First-principles data

Formula & System & Theory & Remark & n-type SBH (polarization away from the interface) [eV] & Conduction-band offset from the electrode Fermi level (P toward the interface) [eV] & Hole Schottky barrier height with polarization pointing away from the interface [eV] & Φ$_{p}$ (P pointing toward the interface) [eV] \\
\hline
V(001)/P4mm-BaTiO$_{3}$(001)/V(001) junction in short circuit & 16 cation planes thick, ending in TiO2 below and BaO above, bcc V strained to fit the film, abrupt single-domain model, polarized away from the top interface & HSE06 band edges on the r²SCAN+rVV10 line-up & this method missed its lab check; the electrode is strained by up to 5.9%; carriers spilled into the film in r2SCAN+rVV10, so barriers and fields reflect a pinned band edge, not the interface & 0.00 & 0.35 & 3.33 & 2.98 \\
shorted MIM capacitor with a wurtzite AlN(0001) dielectric and Ir(111) electrodes & 8 cation planes thick, fcc Ir strained to fit the film, abrupt single-domain model & self-consistent HSE06 on r²SCAN+rVV10 geometries & the same calculation in HSE06 missed its lab check; a hybrid is unreliable in the metal & 3.65 & 3.85 & 2.02 & 1.83 \\
a shorted capacitor of tetragonal (P4mm) PbTiO3 (001) between RuO2-ended SrRuO3(001) electrodes & 17 cation planes thick, ending in PbO, at -3% biaxial strain, cubic perovskite SrRuO3 strained to fit the film, abrupt single-domain model & RPBE on r²SCAN+rVV10 geometries & the same calculation in HSE06 missed its lab check; sensitive to spin; carriers spilled into the film in r2SCAN+rVV10, so barriers and fields reflect a pinned band edge, not the interface & 1.49 & -0.29 & 0.30 & 2.09 \\
ferroelectric o-phase (Pca21) Hf$_{0.5}$Zr$_{0.5}$O$_{2}$ (001) layer between two grounded Mo (110) contacts & 8 cation planes thick, ordered alloy, bcc Mo strained to fit the film, abrupt single-domain model, polarization counted from cubic fluorite, with Y in place of all the outermost cations and 1/2 O removed for each outermost cation at its top interface, polarized away from the top interface & PBEsol with a finer k-mesh on r²SCAN+rVV10 geometries & the same calculation in HSE06 missed its lab check & 2.68 & 1.13 & 1.33 & 2.88 \\
a shorted capacitor of polar (Pca21) Hf0.5Zr0.5O2 (111) between Ru(0001) electrodes & 6 cation planes thick, ordered alloy, hcp Ru strained to fit the film, abrupt single-domain model, polarization counted from cubic fluorite, with La in place of all the outermost cations and 1/2 O removed for each outermost cation at its top interface, polarized toward the top interface & r²SCAN+rVV10 & the same calculation in HSE06 missed its lab check & 1.75 & 2.20 & 2.77 & 2.32 \\
wurtzite Al$_{0.67}$Sc$_{0.33}$N(0001) film sandwiched between N-terminated HfN(111) electrodes under short-circuit conditions & 8 cation planes thick, ordered alloy with zigzag chains of the rarer cation, rock-salt HfN strained to fit the film, abrupt single-domain model & LDA on r²SCAN+rVV10 geometries & the same calculation in HSE06 missed its lab check; an electrode reconstructed & 1.59 & 0.88 & 1.00 & 1.71 \\
shorted MIM capacitor with a wurtzite Al$_{0.67}$Sc$_{0.33}$N(0001) dielectric and Ir(110) electrodes & 8 cation planes thick, ordered alloy with zigzag chains of the rarer cation, fcc Ir strained to fit the film, abrupt single-domain model & RPBE on r²SCAN+rVV10 geometries & the same calculation in HSE06 missed its lab check & 1.60 & 1.00 & 1.20 & 1.79 \\
zero-bias junction of FE ZrO$_{2}$(001) (Pca2_1) with N-terminated WN(0001) on both sides & 8 cation planes thick, NiAs-type WN strained to fit the film, abrupt single-domain model, polarization counted from cubic fluorite & RPBE on r²SCAN+rVV10 geometries & the same calculation in HSE06 missed its lab check; the electrode is strained by up to 6.8%; an electrode reconstructed & 1.10 & 2.67 & 2.88 & 1.31 \\
zero-bias (short-circuit) wurtzite AlN(0001) capacitor with two SrO-terminated SrMoO$_{3}$(001) contacts & 8 cation planes thick, cubic perovskite SrMoO3 strained to fit the film, single domain & r²SCAN+rVV10 & the same calculation in HSE06 missed its lab check; an electrode reconstructed; an interface reacted; sensitive to spin & 4.11 & 0.57 & 0.69 & 4.24 \\
shorted MIM capacitor with a wurtzite Al$_{0.67}$Sc$_{0.33}$N(0001) dielectric and Al(111) electrodes & 8 cation planes thick, ordered alloy with zigzag chains of the rarer cation, fcc Al strained to fit the film, abrupt single-domain model, with 1/3 N removed for each outermost cation at its top interface, polarized away from the top interface & TASK on r²SCAN+rVV10 geometries & the same calculation in HSE06 missed its lab check & 1.11 & 1.50 & 2.85 & 2.45 \\
zero-bias junction of FE Hf$_{0.5}$Zr$_{0.5}$O$_{2}$(001) (Pca2_1) with Ti-terminated TiN(111) on both sides & 8 cation planes thick, ordered alloy, rock-salt TiN strained to fit the film, abrupt single-domain model, polarization counted from cubic fluorite, with 1 O removed for each outermost cation at its top interface, polarized toward the top interface & spin-polarized r²SCAN+rVV10 on geometries relaxed without spin & the same calculation in HSE06 missed its lab check; a band edge is near the Fermi level in r2SCAN+rVV10, so carriers may spill into the film & 0.77 & 0.16 & 3.81 & 4.42 \\
wurtzite ZnO(0001) film sandwiched between Nb-terminated NbN(111) electrodes under short-circuit conditions & 8 cation planes thick, rock-salt NbN strained to fit the film, single domain & HSE06 band edges on the r²SCAN+rVV10 line-up & this method missed its lab check; an interface reacted; carriers spilled into the film in r2SCAN+rVV10, so barriers and fields reflect a pinned band edge, not the interface & -0.57 & 0.44 & 3.12 & 2.11 \\